chlorinated monoclinic HfO2(-111) surface with 2.3 terminal and 6.9 bridging Cl atoms per nm², methoxo(methyl)bis(methylcyclopentadienyl)hafnium adsorbed, 1.31 nm² supercell by transition-state theory on ωB97M-V//r²SCAN+rVV10 (remark: not checked against measurements; includes the strain of a crowded layer) -> Arrhenius Ea for molecular desorption at 250 °C 0.78 eV, log10(k_des/s⁻¹) for molecular desorption at 150 °C 9.4, log10(k_des/s⁻¹) for molecular desorption at 250 °C 11.2, log10(k_des/s⁻¹) for molecular desorption at 350 °C 12.4
amorphous SiO2 with 4.1 OH per nm², dicarbonyl(cyclopentadienyl)cobalt adsorbed on a full inhibitor layer of (dimethylamino)trimethylsilane (bound by SiMe3(NMe2) + H* → SiC3H9* + C2H7N; 2.8 per nm²), less one molecule per cell,, 1.45 nm² cell by transition-state theory on ωB97M-V//r²SCAN+rVV10 (remark: not checked against measurements; one patch of a glass that a learned potential made; the slab has a lower form; with estimated vibrations) -> Arrhenius Ea for molecular desorption at 250 °C 0.57 eV, log10(k_des/s⁻¹) for molecular desorption at 150 °C 10.3, log10(k_des/s⁻¹) for molecular desorption at 250 °C 11.7, log10(k_des/s⁻¹) for molecular desorption at 350 °C 12.5
bare Ru(10-10), MoCl5 adsorbed on a full inhibitor layer of aniline (bound by aniline → C6H6N* + ½ H2; 3.3 per nm²), less one molecule per cell,, 0.92 nm² cell by transition-state theory on r²SCAN+rVV10 (remark: not checked against measurements; r2SCAN+rVV10's magnetism here may be an artefact; with estimated vibrations) -> Arrhenius Ea for molecular desorption at 400 °C 3.34 eV, log10 of the frequency factor for molecular desorption in s⁻¹ at 400 °C 18.8, log10(k_des/s⁻¹) for molecular desorption at 250 °C -13.4, log10(k_des/s⁻¹) for molecular desorption at 400 °C -6.2, log10(k_des/s⁻¹) for molecular desorption at 550 °C -1.7
W(110) (clean surface), tetrakis(dimethylamido)hafnium adsorbed on a full inhibitor layer of acetone (bound by acetone → C3H5O* + ½ H2; 4.7 per nm²), 1.48 nm² supercell by transition-state theory on optB88-vdW//r²SCAN+rVV10 (remark: not checked against measurements; with estimated vibrations) -> Arrhenius Ea for molecular desorption at 250 °C 0.84 eV, log10(k_des/s⁻¹) for molecular desorption at 150 °C 9.0, log10(k_des/s⁻¹) for molecular desorption at 250 °C 11.0, log10(k_des/s⁻¹) for molecular desorption at 350 °C 12.3